| compound | space group | system | functional | remark | substitution energy [eV] |
|---|---|---|---|---|---|
| Zr2AgAl | P4/mmm | substitutional Tl on the Al site (Tl_Al), on 1 of 8 sublattice sites | DFT-HSE06 | doubtful: it includes the strain energy of another functional's geometry | 1.00 |